ScTaP2 (P4/mmm), on the lattice of ScZrP2 by r2SCAN meta-GGA → calculated band gap 0.0 eV